Formula  Symmetry  System  Functional  Remark  Result
Al6P2As3Sb  P3m1  Te substituting for As (site 3 of 3), 1 in 12  DFT-LDA  -  calculated HOMO-LUMO gap 0.000 eV
Ag₂CuPS₄(100) surface  I-4, tetragonal  8.3 Å thin film  r2SCAN meta-GGA  -  calculated electronic band gap 1.71 eV
Ca₃MnNiO₆  R-3c, rhombohedral  -  PBEsol+DMFT  not the ground state  largest persistent d-electron local moment in the paramagnet 2.926 μB; largest instantaneous d-electron local moment 3.125 μB
ordered Mg₀.₇₅Zn₀.₂₅O  C2/m, monoclinic  neutral oxygen monovacancy (V_O) (site 3 of 4), 32 atoms per supercell  r2SCAN meta-GGA  -  average outward breathing displacement of the defect's nearest neighbours 0.021 Å; maximum displacement of a host atom from its unrelaxed position 0.074 Å